First-principles data

crystal & space group & system & theory & remark & result \\
\hline
the aqueous cleavage of the Si-Ge bond of SiH(GeH3)2-GeH3 (a cluster model of SiGe) by HF & - & 3 further explicit waters, etchant at 1 mol/L, associative path & r²SCAN-D4/SMD//B3LYP-D4 & this method missed its lab check; ωB97M-V's barriers for Ge and SiGe are far above those from measured etch rates & maximum Gibbs energy rise from the reactants or any minimum to a later transition state at 25 °C 105.0 kJ mol⁻¹; decadic logarithm of the Eyring–Polanyi rate per bond in s⁻¹ at 25 °C with etchant at 1 mol dm⁻³ -5.6 \\
CH$_3$CH* → CH$_3$C* + H* on the Al-terminated θ-CuAl$_2$(001) surface & - & - & rev-vdW-DF2 & this method missed its lab check; the surface itself rearranges & E$_a$ from the adsorbed reactant 1.34 eV \\
Ru & #194 & chlorine interstitial (Cl$_{\mathrm{i}}$), lowest-energy site, Cl coordinated by 6 Ru & r2SCAN & - & d$_{min}$(Cl-Ru) 2.13 Å; d(Cl–nearest ideal Ru site) 1.83 Å \\
amorphous indium gallium zinc oxide with an atomic ratio of In:Ga:Zn = 2:2:1 & - & O atom (bonded to 1 In, 2 Ga and 1 Zn at 1.85 to 2.37 Å), quenched sample no. 7, free of defects & LAK on r²SCAN geometries & such values missed their lab check; a learned potential made the glass; the sign means little, as η is near 1 & ¹⁷O C_Q 3.30 MHz \\
gas-phase reaction MgCl(NEtMe) → MgCl + NEtMe & - & - & a collision-limit estimate on ωB97M(2)//PBE0-D3(BJ) & not checked against measurements & common logarithm of an upper bound on the high-pressure-limit rate constant in s⁻¹ at 200 °C -12.5; common logarithm of an upper bound on the high-pressure-limit rate constant in s⁻¹ at 300 °C -7.1; common logarithm of an upper bound on the high-pressure-limit rate constant in s⁻¹ at 400 °C -3.3 \\
graphene with an adsorbed Mn_6 cluster & - & lowest-energy flat-lying configuration & r²SCAN+rVV10 & the flat form may be barely stable, or a saddle & shortest Mn-Mn distance in the cluster 2.39 Å; shortest distance to a surface C atom 2.16 Å; cluster net charge from Bader analysis 1.90 e; net Hirshfeld spin moment of the cluster 6.6 Bohr magnetons; E$_{adh}$ (vs. isolated cluster at its as-adsorbed geometry, positive if bound) 1.59 eV \\
Al(CH$_3$CH(CH$_2$)CH$_3$)Cl(ad) → AlCl(ad) + CH$_3$CH(CH$_2$)CH$_3$(ad) (γ-TiAl(110) slab, Al termination) & - & - & rev-vdW-DF2 & this method missed its lab check & E$_a$ from the adsorbed reactant 0.41 eV \\
the gas-phase ion-pair formation e⁻ + Ga(C5Me5)Me2 → Ga(C5Me5)Me⁺ + CH3⁻ + e⁻ & - & - & B2GP-PLYP-D3(BJ)//ωB97X-D3(BJ) & not checked against measurements & minimum energy thermochemically required for the reaction at 0 K 7.87 eV \\